Computed values

monoclinic ordered Hg0.25Zn0.75Te0.25S0.75 (space group Cm)
functional: GGA-PBEsol
remark: doubtful: the gap is so narrow that the bands may be inverted
mean electron effective mass: 0.09 m_e

hexagonal KBrCl2 (space group P63/mmc)
functional: GGA-PBEsol
mean electron effective mass: 1.10 m_e

monoclinic TiSe2Br2 (space group C2/m)
functional: r2SCAN+rVV10
remark: doubtful
mean electron effective mass: 1.59 m_e

monoclinic ordered Zn2Ta0.5Nb0.5N3 (space group Cm)
functional: HSE06 hybrid DFT
mean electron effective mass: 0.72 m_e

monoclinic ordered SnPtS3Te0.5Se0.5 (space group Cm)
functional: DFT-LDA
mean electron effective mass: 0.58 m_e

tetragonal LiAgAl2Se4 (space group I-42m)
functional: AM05
mean electron effective mass: 0.20 m_e

tetragonal ordered Cd0.8Hg0.2S0.8Te0.2 (space group I-4m2)
functional: r2SCAN meta-GGA
mean electron effective mass: 0.10 m_e

rhombohedral ScGaCO (space group R-3m)
functional: r2SCAN meta-GGA
mean electron effective mass: 0.68 m_e

VRhGe (space group F-43m)
functional: GGA-PBEsol
mean electron effective mass: 0.32 m_e

rhombohedral ordered AlAs0.4Sb0.6 (space group R3m)
functional: GGA-PBEsol
mean electron effective mass: 0.11 m_e

trigonal B6P2AsSb3 (space group P3m1)
functional: r2SCAN meta-GGA
mean electron effective mass: 0.39 m_e

monoclinic Ag3Tl2BiO6 (space group C2/m)
functional: r2SCAN+D4
mean electron effective mass: 1.13 m_e